First-principles data

Crystal, Space group, Case, expt., Theory, Remark, Conduction-band effective mass [m_e]
BN, P-6m2, +1% uniaxial strain along [1-100], -, LDA, doubtful, 0.78
alpha-NiMoO4, -, +1.6% biaxial strain in the (001) plane, -, HISS, -, 3.57
TlScF6, R-3, -, -, WC, -, 0.87
NaCu2VS4, P-42m, +2.4% uniaxial strain along [110], -, LDA, -, 2.51
chalcopyrite CuGaS2, I-42d, -1% uniaxial strain along [110], unstrained CuGaS2 (I-42d): electron mass 0.13 m_e (phase-shift-difference), PBEsol+D3, -, 0.13
LaYGeN2O2, P3m1, -, -, LDA, -, 0.52
Ba2SrHf3O9, P4/mmm, -, -, SCAN, -, 0.48
CO2, P42/mnm, at 2 GPa, -, TASK, "doubtful: the k-points may have missed a band edge, or a crossing of bands", 3.30
WMoSSe3, Pm, -0.8% uniaxial strain along [010], -, rev-vdW-DF2, doubtful, 0.63
C32H30O8S2, P-1, at 1.5 GPa, -, PBEsol+D3(BJ), doubtful, 3.69
W2Mo2SeTe7, P3m1, -, -, r2SCAN+rVV10, -, 0.73
C14H14N4O6, P-1, at 3 GPa, -, rVV10, doubtful, 3.12
C2H3P, Cmc2_1, on the lattice of C2H3As, -, vdW-DF2, -, 1.63
2H delafossite CuAlO2, -, +2.4% uniaxial strain along [11-20], -, vdW-DF-C09, -, 0.65
InAlP2, P-4m2, at 2 GPa, -, PBEsol, -, 0.33
As2SSe2, C2/m, -, -, r2SCAN+D4, -, 0.18